DFT results

monoclinic zirconium oxide, defect pair of a F dopant on an O site and a La dopant on a Zr site, charge +1, spin 1/2, on the O site with 3 Zr at a mean 2.09 Å, about C1 symmetry, nucleus: Zr with 7 O at 2.03 to 2.32 Å, 3.95 Å from the atom with the most spin / DD-PBE0 on HSE06 geometries (remark: a lower, rearranged state exists; the isotropic part lacks core polarization) / ⁹¹Zr anisotropic hyperfine coupling constant b (A∥ = a + 2b): -3.89 MHz
HfZrO4 (space group Pc), Al on Hf's site next to Sc on Hf's site, polar orthorhombic phase, Hf and Zr in alternate (001) planes, charge -1, spin 1/2, about C1 symmetry, nucleus: Zr with 7 O at 2.02 to 2.33 Å, 2.33 Å from the atom with the most spin / DFT-HSE06 (remark: this charge is never the stable one; the isotropic part lacks core polarization) / ⁹¹Zr anisotropic hyperfine coupling constant b (A∥ = a + 2b): -0.46 MHz
monoclinic hafnium dioxide, defect pair of a Ca dopant on a Hf site and a Zr dopant on a Hf site, charge -1, spin 1/2, about C1 symmetry, nucleus: Zr with 7 O at 1.95 to 2.30 Å, part of the defect, 3.83 Å from the atom with the most spin / DD-PBE0 on HSE06 geometries (remark: this charge is never the stable one; the isotropic part lacks core polarization) / ⁹¹Zr anisotropic hyperfine coupling constant b (A∥ = a + 2b): -0.09 MHz